Computed values

thortveitite-type scandium pyrogermanate (space group C2/m, #12), bismuth atom occupying a germanium lattice site, 1 in 6; DSH; computed HOMO-LUMO gap: 3.353 eV; net magnetic moment of the simulation cell (spin only): 1 μ_B; largest local magnetic moment (spin contribution): 0.285 μ_B
In5As4Sb (space group Cm), neutral In interstitial, 30-atom cell; HSE06; computed HOMO-LUMO gap: 0.000 eV
ScSbTe (space group I4/mmm, #139); HSE06; computed HOMO-LUMO gap: 0.000 eV
HfSeTe (space group I-4m2, #119), antimony atom occupying a selenium lattice site, 1 in 8; SOGGA; computed HOMO-LUMO gap: 0.000 eV